low-density amorphous InGaZnO4 (5.53 g/cm³), O atom (bonded to 2 In, 1 Ga and 1 Zn at 2.00 to 2.16 Å), undefected host, quenched structure no. 6 | HSE06 on r2SCAN geometries (remark: such values missed their lab check; a learned potential made the glass) | ¹⁷O NMR quadrupolar coupling parameter C_Q: -3.18 MHz